First-principles data

When NbMoPt4(1 1 0) surface (Pmmm) (film thickness 6.8 Å) is calculated with PET-OMat-S (machine-learned potential), the γ_surf is 1.89 J m-2.

We ran HSE on the (110) surface of LaYNiCu (F-43m) (4.9 Å film) (remark: doubtful: it includes the strain energy of another functional's geometry) and found that its γ_surf is 0.74 J m-2.